Computed values

We ran PBEsol+DMFT on barium nickelate (space group No. 186) (+1.5% biaxial strain in the (0001) plane) and found that its largest paramagnetic-state d-shell local moment at long times is 0.028 μ_B and its maximum instantaneous local moment of a d shell is 1.183 μ_B.